Computed values

compound	symmetry	theory	density of states within about 0.4 eV of the Fermi level [states/eV per atom]
Sn5Ge11	Pmm2	DFT (PBEsol)	0.073
AlTlMg10	C2	DFT (PBE)	0.406